Simulation summary

orthorhombic Hf0.5Zr0.5O2 between TiN(111) electrodes with 5.6 more O per nm², Ti vacancy (2.3 Å into the electrode from the electrode's outer plane that the polarization points towards; nearest its centre are N at 2.2 Å, N at 2.2 Å and N at 2.2 Å) in a stack / PBEsol on r2SCAN geometries (remark: atoms' shifts narrowly missed their lab check; one small model of the interface; the oxide has a head-to-head domain wall) / change in Ti 2p binding energy on introducing the defect (initial-state model, 4-atom average at 3.0 Å from the defect centre) 0.04 eV